crystal	case	functional	remark	result
otherwise hydrogen-covered AlN(0001) surface	reaction GaCH3(g) + NH2* → NH(GaH(CH3))* (insertion in a surface bond) at a surface Al atom, 3/4 ML H, with an H-terminated Al neighbour, 1.00 nm² supercell	r²SCAN+rVV10	the surface rearranged as it relaxed	ΔE_ZPE of the TS with respect to the separated reactants -0.08 eV; ΔZPE of reaction (separated reactants → product) -0.02 eV
amorphous SiO2 with 4.1 OH per nm²	MoO2Cl2 adsorbed on a full inhibitor layer of 2,2,6,6-tetramethyl-3,5-heptanedione (enol) (bound by Hthd + OH* → C11H19O2* + H2O; 1.4 per nm²), 1.45 nm² cell	ωB97M-V//r²SCAN+rVV10	not checked against measurements; one patch of a glass that a learned potential made; the reference layer relaxed to a lower form; the slab has a lower form	energy change on adsorption of the intact molecule (negative if bound) -0.74 eV
organosilicate glass (SiCOH) with two methyl groups to three Si (modelled as Si27C18O45H54)	reaction Si-CH3 + H2 → Si-H + CH4 of one molecule with one Si-CH3 bond, at one 1.83 Å bond picked as typical, with the attacked Si bonded to 3 O and 1 C, and the leaving C to 3 H and 1 Si at angles of 109°, 110° and 113° to the bond, before the molecule comes	r²SCAN+rVV10	the glass is a bond-switching model	Bader charge on the attacked Si atom 3.15 e; Bader charge q(C) of the leaving atom -0.70 e
addition of one electron and one H⁺ to [Ir(OH)3(H2O)3]⁺ to give [Ir(OH)2(H2O)4]⁺ in aqueous solution	-	r²SCAN-D4/SMD//B3LYP-D4 with 12 explicit outer waters	the method's mean absolute error on like measurements is 0.30 V	standard reduction potential vs. SHE 0.56 V